Calculations on ZnNiY$_2$ in P2$_1$/m with r²SCAN yield a nearest neighbours (Ni–Zn) of 2.68 Å, a nearest neighbours (Y–Ni) of 2.75 Å and a nearest neighbours (Y–Zn) of 2.89 Å. Calculations on CdHgGe$_2$O$_6$ in C2/c with HSE yield a calculated least direct gap of 3.23 eV, a calculated band gap with spin-orbit coupling of 3.09 eV and a calculated least direct gap with spin-orbit coupling of 3.20 eV. With r²SCAN+rVV10, we obtain for AcCsS$_2$ in R$\bar{3}$m a field gradient Vzz (S) of 0.152 ×10²¹ V/m², a field gradient's asymmetry (S) of 0.00, a quadrupole coupling size (S) of 0.255 MHz and a highest NQR line (S) of 0.128 MHz. With r²SCAN, we obtain for Co3Rh5 in Cmmm a mean Bader charge (Co) of 0.42 e and a mean Bader charge (Rh) of -0.25 e. Calculations on AlNiLaN in P4/nmm with r²SCAN yield an interband ε2 (0.5 eV) of 12, an interband ε2 (0.75 eV) of 17, an interband ε2 (1 eV) of 13, an interband ε2 (1.25 eV) of 8.0, an interband ε2 (1.5 eV) of 6.5 and an interband ε2 (2 eV) of 6.9. Calculations on TaFe9Al2 in P4/mmm with r²SCAN yield a states at the Fermi level of 0.38 per eV per atom. Calculations on In$_4$IrLa in Cmcm with r²SCAN (remark: metallic, and in good metals electrons carry most of the heat) yield a bulk over shear modulus of 2.35, a longitudinal sound speed of 3.69 km/s, a transverse sound speed of 1.92 km/s, a mean sound speed of 2.15 km/s, a Debye temperature of 222 K and a minimum lattice thermal conductivity of 0.51 W/(m K). With r²SCAN, we obtain for ReEuSr$_2$O$_6$ in P2$_1$/c a magnetisation of 0.65 T and a spin polarisation at Fermi level of 100 %.